First-principles data

[LAK ΔSCF on r2SCAN geometries] amorphous InGaZnO4 of low density (5.24 g/cm³), Ga atom (with a share of the trapped electrons; neighbours O at 1.85, 1.91 and 1.93 Å; nearest metal In at 2.60 Å; 2.54 Å from the defect) at interstitial H (charge -1; as a hydroxyl; nearest metals Ga at 2.5 Å, In at 2.6 Å, In at 2.8 Å, In at 2.8 Å and In at 3.1 Å) (remark: not checked against measurements; a learned potential made the glass; metals trap two of the electrons, and in HSE06 such forms are almost never as stable as charge +1; without the cell's charged background, about 0.2 eV higher per unit of positive charge): core-level Ga 2p binding-energy shift (relative to its element's mean in the defect-free film) = -0.14 eV
[HSE06-D3(BJ)//r2SCAN+rVV10] amorphous SiO2 with 4.1 OH per 100 Å² of surface, reaction [C4H7O2]* + Ru(EtCp)2 → EtCp* + [C4H7O2]Ru(EtCp) (Ru(EtCp)2 = bis(ethylcyclopentadienyl)ruthenium) at a full inhibitor layer of butanoic acid (bound by nPrCOOH + OH* → C4H7O2* + H2O; 3.4 per nm²), 1.45 nm² supercell (remark: not checked against measurements; one patch of a glass that a learned potential made; the separated products may be too high; the slab has a lower form): reaction energy (from the separated reactants to the separated products) = 3.22 eV